First-principles data

r²SCAN+U shifted to the HSE06 gap predicts that PuU2O6 in Immm, #71 has a refractive index at 589 nm (along a) of 2.45, a refractive index at 589 nm (along b) of 2.13 and a refractive index at 589 nm (along c) of 2.00.

DFT-HSE06 gives PdMn3O8 in R-3m, #166 a sizes of the largest moments within atomic spheres (Mn) of 2.72 μB.

DFT-r2SCAN predicts that ZnPd2Hf3 in P4mm, #99 has a shear modulus of 50.9 GPa, a Young's modulus of 137 GPa, a Poisson ratio of 0.34, a density of 12.5 g/cm³, a hydrostatic bulk modulus of 144 GPa and a universal anisotropy index of 0.92.

r²SCAN+U gives Ni7Na2O14 in P-1, #2 an electrons per atom (filled shells, Ni 3d) of 8.0, a band centre from the valence band top (filled shells, Ni 3d) of -4.22 eV, an electrons per atom (filled shells, O 2p) of 4.9 and a band centre from the valence band top (filled shells, O 2p) of -3.73 eV.